Within r²SCAN+U, CaCo2F8Zn (#65) is found to have a mean Bader charge (Ca) of 1.68 e, a mean Bader charge (Zn) of 1.53 e, a mean Bader charge (Co) of 1.56 e and a mean Bader charge (F) of -0.79 e. N4Sc3Zr (#65) was studied in r2SCAN, where its states at the Fermi level equals 0.15 per eV per atom. As2O6ThTl2 (#12) was studied in r²SCAN+rVV10, where its nearest neighbours (As–O) equals 1.77 Å, its nearest neighbours (Th–O) equals 2.30 Å and its nearest neighbours (Tl–O) equals 2.95 Å. IrPd4Sc5 (#123) was studied in r2SCAN, where its hydrostatic bulk modulus equals 130 GPa. AsCeP4 (#11) was studied in r2SCAN, where its nearest neighbours (P–P) equals 2.16 Å, its nearest neighbours (As–P) equals 2.33 Å and its nearest neighbours (Ce–P) equals 3.05 Å. Within r2SCAN, LaNiRhGa2 (P4/nmm) is found to have an interband ε2 (3 eV) of 10 and an interband ε2 (5 eV) of 6.1. Within r2SCAN, GeInIrO6 (#163) is found to have a mean Bader basin volume (In) of 11.9 Å³, a mean Bader basin volume (Ge) of 6.1 Å³, a mean Bader basin volume (Ir) of 11.4 Å³ and a mean Bader basin volume (O) of 11.8 Å³. Within r2SCAN, Mg2SbSc (#123) is found to have a resistivity times mean free path along worst axis of 18.3 ×10⁻¹⁶ Ω m². Within r²SCAN+rVV10, Sb2Sn2Sr (#166) is found to have a shear modulus of 28.9 GPa, a Young's modulus of 70.2 GPa, a Poisson ratio of 0.21, a density of 5.88 g/cm³, a hydrostatic bulk modulus of 39.8 GPa and a universal anisotropy index of 1.4. Within r2SCAN, Al4NdNi (#63) is found to have an absorption of a small sphere in water (400 to 700 nm) of 12 μm²/μm³ and an absorption of a small sphere in water (700 to 1350 nm) of 4.9 μm²/μm³. Within HSE06, AsCaO4Rb (#63) is found to have a computed least direct gap of 5.56 eV and a computed band gap with spin-orbit coupling of 5.56 eV. NiP4Ru (#10) was studied in r2SCAN, where its formation energy equals -0.50 eV/atom.